We ran vdW-DF on strontium gold zinc silicide (Sr2Au2Zn3Si3) (space group C2, monoclinic) and found that its density of states within about 0.4 eV of the Fermi energy is 0.372 states/eV per atom.
When Ag1 Cu1 S1 Si1 Te3 Zn1 (space group P1, triclinic) is calculated with hybrid DFT (HSE06), the calculated density is 5.421 g cm⁻³, the mean nearest-neighbour distance is 2.405 angstrom, the lattice parameter a is 5.868 angstrom, the b-axis length is 5.910 angstrom, the unit cell dimension c is 7.237 angstrom and the average distance from Cu to its 4 nearest neighbors is 2.533 angstrom.